{"compound": "ligand-elimination step Ir(CH2CHCHCH2)* + O* → Ir* + CH2CHCH(CH2)O* on Ir(111)", "method": "RPBE//rev-vdW-DF2", "remark": "this method puts whole depositions too far uphill", "reaction energy (each species adsorbed separately) [eV]": 1.40}
{"compound": "decomposition of surface-bound H2 to 2 surface-bound hydrogen atoms on Mo(110) already carrying 7.1 F per nm²", "system": "slab cell with a surface area of 1.12 nm²", "method": "r2SCAN+rVV10//rev-vdW-DF2", "remark": "not checked against measurements; the layer rearranges into a higher form than its reference, and a lower one may exist", "reaction energy (each species adsorbed separately) [eV]": -0.89}
{"compound": "c-[C(CH)CH(O)CHCCCH]* → CHCCHCCCHCHO* on Ru(10-11)", "method": "r2SCAN+rVV10//rev-vdW-DF2", "remark": "not checked against measurements", "reaction energy (each species adsorbed separately) [eV]": -0.68}
{"compound": "bare Cu(111)", "system": "reaction HfCp(NMe2)3 → C11H22HfN3* + H* (by C-H scission; HfCp(NMe2)3 = (cyclopentadienyl)tris(dimethylamido)hafnium) at a full inhibitor layer of methanethiol (bound by MeSH → CH3S* + ½ H2; 6.1 per nm²), less one molecule per cell,, 1.48 nm² cell", "method": "optB88-vdW//r2SCAN+rVV10", "remark": "not checked against measurements; a product has no bond to the surface, and might desorb; the inhibitors move aside, over an unknown barrier", "reaction energy (from the separated reactants to the adsorbed products) [eV]": -0.14}
{"compound": "amorphous SiO2 surface bearing 4.1 OH groups per nm²", "system": "reaction O-H* + AlMe2(OiPr) → O-AlMe(OiPr)* + CH4 (AlMe2(OiPr) = isopropoxodimethylaluminium) at a full inhibitor layer of (dimethylamino)trimethylsilane (bound by SiMe3(NMe2) + H* → SiC3H9* + C2H7N; 2.8 per nm²), less one molecule per cell,, in-plane cell area 1.45 nm²", "method": "r2SCAN+rVV10", "remark": "not checked against measurements; one patch of a glass that a learned potential made; the separated products may be too high; the slab has a lower form", "reaction energy (from the separated reactants to the separated products) [eV]": -2.03}
{"compound": "*CH3O → *HCHO + *H on the Co/Si-terminated CoSi(100) facet", "method": "rev-vdW-DF2", "remark": "not checked against measurements", "reaction energy (each species adsorbed separately) [eV]": 0.52}
{"compound": "SiH2CH2CHCH2_ads → SiHCH2CHCH2_ads + H_ads on silicon-terminated NiSi2(111)", "method": "rev-vdW-DF2", "remark": "not checked against measurements", "reaction energy (each species adsorbed separately) [eV]": -0.21}
{"compound": "clean TiN(100)", "system": "reaction MoO2Cl2 → MoO2Cl* + Cl* at a full inhibitor layer of HCOOH (bound by HCOOH → CHO2* + ½ H2; 5.6 per nm²), less one molecule per cell,, in-plane cell area 1.78 nm²", "method": "rev-vdW-DF2//r2SCAN+rVV10", "remark": "not checked against measurements", "reaction energy (from the separated reactants to the adsorbed products) [eV]": -1.68}
{"compound": "H-terminated Si(100)-(2×1), one H per dimer atom", "system": "etch step (*Ge)(*Si)(*SiH)SiH + H(g) → (*Ge)(*Si)SiH2 + *SiH• (H• breaking the Si-Si dimer bond; Ge in place of one of the site's Si neighbours), 1.18 nm² slab cell", "method": "HSE06-D3(BJ)//r2SCAN+rVV10", "remark": "not checked against measurements", "reaction energy (from the separated reactants to the product) [eV]": -1.24}
{"compound": "reaction Ir(Me-amd)* → Ir(CH3NC(CH3)NCH2)* + H* on Al/Ir-terminated IrAl(110)", "system": "Me-amd: N,N'-dimethylacetamidinate", "method": "rev-vdW-DF2", "remark": "this method puts whole depositions too far uphill", "reaction energy (each species adsorbed separately) [eV]": -0.33}
{"compound": "elementary step Ta(CH3CH(CH2)CH3)I4* → Ta(CH3C(CH2)CH3)I4* + H* over Al3Ta(110) with Al termination", "method": "optB88-vdW//rev-vdW-DF2", "remark": "this method puts whole depositions too far uphill", "reaction energy (each species adsorbed separately) [eV]": 0.70}
{"compound": "the reaction Al(Cp)* → Al* + (Cp)* on Al-terminated θ-CuAl2(001)", "method": "optB88-vdW//rev-vdW-DF2", "remark": "this method puts whole depositions too far uphill", "reaction energy (each species adsorbed separately) [eV]": -0.37}
{"compound": "clean C54-TiSi2(001) surface", "system": "reaction Hf(NEtMe)4 → Hf(NEtMe)3* + NEtMe* (with further changes of bonds; Hf(NEtMe)4 = tetrakis(ethylmethylamido)hafnium), in-plane cell area 1.57 nm²", "method": "r2SCAN+rVV10", "remark": "not checked against measurements; other bonds change too; the slab has a lower form", "reaction energy (from the separated reactants to the adsorbed products) [eV]": -3.00}
{"compound": "Langmuir–Hinshelwood step AlCl(a) + H(a) → Al(a) + HCl(a) on the (111) face of Rh", "method": "optB88-vdW//rev-vdW-DF2", "remark": "this method puts whole depositions too far uphill", "reaction energy (each species adsorbed separately) [eV]": 2.03}
{"compound": "amorphous Al2O3 surface bearing 7.2 OH groups per nm²", "system": "reaction O-H* + MoCl5 → O-MoCl4* + HCl at a full inhibitor layer of iodoethane (bound by EtI + H* → C2H5* + HI; 4.5 per nm²), in-plane cell area 1.11 nm²", "method": "HSE06-D3(BJ)//r2SCAN+rVV10", "remark": "not checked against measurements; one patch of a glass that a learned potential made; the slab has a lower form", "reaction energy (from the separated reactants to the separated products) [eV]": -0.87}
{"compound": "bare W(110)", "system": "reaction Hf(NEtMe)4 → C12H31HfN4* + H* (by C-H scission; Hf(NEtMe)4 = tetrakis(ethylmethylamido)hafnium) at a full inhibitor layer of butanal (bound by butanal → C4H7O* + ½ H2; 4.0 per nm²), less one molecule per cell,, 1.48 nm² cell", "method": "optB88-vdW//r2SCAN+rVV10", "remark": "not checked against measurements; a product has no bond to the surface, and might desorb", "reaction energy (from the separated reactants to the adsorbed products) [eV]": -1.01}